Task: estimate the r2SCAN result for a Zn atom (bonded to 4 O; 3.46 Å from the defect) at interstitial H (charge -1; as H on metal; nearest metals In at 1.9 Å, In at 2.0 Å, Zn at 3.1 Å, Zn at 3.2 Å and In at 3.3 Å) in amorphous InGaZnO_x (In/Ga/Zn molar ratio 2/1/2) (remark: such values missed their lab check; a learned potential made the glass; the structure isn't a minimum in HSE06; usually not the lowest form at this charge).
Answer: electric quadrupole interaction constant C_Q(⁶⁷Zn) -23.9 MHz and EFG asymmetry parameter η 0.38

Q: What does r2SCAN give for a Zn atom (bonded to 5 O; 3.13 Å from the defect) at an O vacancy holding one H (charge -1; as H on metal; the missing O was bonded to 1 In and 2 Zn; nearest metals Zn at 1.9 Å, In at 2.2 Å, Zn at 2.4 Å, Ga at 3.0 Å and Zn at 3.5 Å) in InGaZnO$_4$ (amorphous) (remark: such values missed their lab check; a learned potential made the glass; metals trap two of the electrons, and in HSE06 such forms are almost never as stable as charge +1)?
A: The electric quadrupole interaction constant C_Q(⁶⁷Zn) is -27.4 MHz and the EFG asymmetry parameter η is 0.82.

Q: What does LAK on r2SCAN geometries give for a Zn atom (bonded to 4 O; 3.83 Å from the defect) at an O vacancy (charge 0; the missing O was bonded to 1 In and 3 Zn; nearest metals Zn at 1.6 Å, Zn at 1.8 Å, In at 1.9 Å, Zn at 3.1 Å and Zn at 3.2 Å) in amorphous In-Zn-O with In:Zn = 1:3 (remark: such values missed their lab check; a learned potential made the glass; it may ionize in a larger cell; the sign means little, as η is near 1)?
A: The electric quadrupole interaction constant C_Q(⁶⁷Zn) is 26.8 MHz.

Task: estimate the r2SCAN with semicore states result for a Zn atom (bonded to 4 O at 1.89 to 2.09 Å) in amorphous InGaZnO_x (In/Ga/Zn molar ratio 1/3/6) (pristine structure from quench run 3) (remark: such values missed their lab check; a learned potential made the glass).
Answer: electric quadrupole interaction constant C_Q(⁶⁷Zn) 30.8 MHz

Q: What does LAK on r2SCAN geometries give for a Zn atom (bonded to 3 O; to 4 O without the defect; 3.90 Å from the defect) at an O vacancy holding one H (charge +1; as H on metal; the missing O was bonded to 1 In, 1 Ga and 2 Zn; nearest metals Ga at 1.8 Å, Zn at 1.9 Å, In at 2.4 Å, Zn at 2.6 Å and Ga at 3.6 Å) in amorphous In-Ga-Zn oxide (In:Ga:Zn = 1:3:2) (remark: such values missed their lab check; a learned potential made the glass)?
A: The electric quadrupole interaction constant C_Q(⁶⁷Zn) is 54.4 MHz.

Task: estimate the r2SCAN result for a Zn atom (bonded to 4 O; 3.48 Å from the defect) at an O vacancy holding one H (charge -1; as H on metal; the missing O was bonded to 2 In and 1 Zn; nearest metals In at 1.6 Å, In at 1.8 Å, Zn at 2.3 Å, In at 3.2 Å and In at 3.3 Å) in amorphous In-Zn-O with In:Zn = 1:1 (remark: such values missed their lab check; a learned potential made the glass; the structure isn't a minimum in HSE06; it may ionize in a larger cell; metals trap two of the electrons, and in HSE06 such forms are almost never as stable as charge +1).
Answer: electric quadrupole interaction constant C_Q(⁶⁷Zn) -22.8 MHz and EFG asymmetry parameter η 0.88

Task: estimate the HSE06 on r2SCAN geometries result for a Zn atom (neighbours O at 1.94, 2.00 and 2.03 Å; H at 1.61 Å; nearest metal Zn at 2.71 Å; 1.61 Å from the defect) at an O vacancy holding one H (charge +1; as H on metal; the missing O was bonded to 1 In and 3 Zn; nearest metals Zn at 1.6 Å, Zn at 2.3 Å, In at 2.3 Å, Zn at 2.9 Å and Zn at 3.6 Å) in amorphous In-Zn-O with In:Zn = 1:2 (remark: such values missed their lab check; a learned potential made the glass; includes a lasting rearrangement of the glass).
Answer: electric quadrupole interaction constant C_Q(⁶⁷Zn) 19.8 MHz and EFG asymmetry parameter η 0.74

Q: What does r2SCAN give for a Zn atom (bonded to 3 O; to 4 O without the defect; 1.82 Å from the defect) at an O vacancy (charge 0; the missing O was bonded to 1 Ga and 2 Zn; nearest metals Zn at 1.5 Å, Ga at 1.6 Å, Zn at 1.8 Å, Zn at 3.4 Å and In at 3.6 Å) in amorphous InGaZnO_x (In/Ga/Zn molar ratio 1/1/4) (remark: such values missed their lab check; a learned potential made the glass)?
A: The electric quadrupole interaction constant C_Q(⁶⁷Zn) is -13.4 MHz and the EFG asymmetry parameter η is 0.76.

Task: estimate the LAK on r2SCAN geometries result for a Zn atom (bonded to 4 O and 1 H; to 4 O without the defect; 1.70 Å from the defect) at an O vacancy holding one H (charge +1; as H on metal; the missing O was bonded to 1 In and 2 Zn; nearest metals Zn at 1.8 Å, Zn at 1.9 Å, In at 2.8 Å, Zn at 2.8 Å and Zn at 3.3 Å) in amorphous In-Ga-Zn oxide (In:Ga:Zn = 1:1:2) (remark: such values missed their lab check; a learned potential made the glass).
Answer: electric quadrupole interaction constant C_Q(⁶⁷Zn) 29.7 MHz

Q: What does r2SCAN give for a Zn atom (bonded to 4 O; 3.08 Å from the defect) at an O vacancy (charge +2; the missing O was bonded to 2 Ga and 1 Zn; nearest metals Ga at 1.9 Å, Ga at 2.0 Å, Zn at 2.2 Å, Zn at 3.1 Å and Ga at 3.2 Å) in amorphous Ga-Zn-O with Ga:Zn = 1:1 (remark: such values missed their lab check; a learned potential made the glass; the sign means little, as η is near 1)?
A: The electric quadrupole interaction constant C_Q(⁶⁷Zn) is -24.2 MHz and the EFG asymmetry parameter η is 0.90.

Task: estimate the LAK on r2SCAN geometries result for a Zn atom (bonded to 4 O; 3.61 Å from the defect) at interstitial H (charge -1; as H on metal; nearest metals Zn at 1.6 Å, Zn at 1.7 Å, Zn at 2.7 Å, Zn at 2.8 Å and In at 2.8 Å) in amorphous In-Zn-O with In:Zn = 1:5 (remark: such values missed their lab check; a learned potential made the glass; usually not the lowest form at this charge).
Answer: electric quadrupole interaction constant C_Q(⁶⁷Zn) 24.9 MHz

Task: estimate the LAK on r2SCAN geometries result for a Zn atom (bonded to 4 O; 3.20 Å from the defect) at an O vacancy (charge +2; the missing O was bonded to 1 Ga and 2 Zn; nearest metals Zn at 2.0 Å, Ga at 2.0 Å, Zn at 2.5 Å, Zn at 3.2 Å and Ga at 3.2 Å) in amorphous Ga-Zn oxide (Ga:Zn = 1:5) (remark: such values missed their lab check; a learned potential made the glass).
Answer: electric quadrupole interaction constant C_Q(⁶⁷Zn) 26.0 MHz